Calculated properties

Formula  Case  Functional  Remark  Contribution of the assigned motion to the band [%]
pristine Ru(0001)  band of the skeletal bend at C bonded to O, two Ru and W (the 2nd highest in wavenumber of 3 such; one mode per cell) at the reacting site before the step W(CO)5* → W(CO)4* + CO* (earlier: W(CO)6 dissociates at its bond to CO), supercell cross-section 1.0 nm²  r2SCAN+rVV10  -  30
β-Si$_3$N$_4$(0001) functionalized with NH$_2$ at 6.0/nm² and NH at 6.0/nm²  band of the bend of NH bonded to two Si (mixed with the rock of BH2 bonded to B and N; the 3rd highest in wavenumber of 3 such; one mode per cell) at the reacting site after the step N-H* + B2H6 → N-B2H5* + H2, supercell cross-section 1.5 nm²  r2SCAN+rVV10  the product may have lower forms  43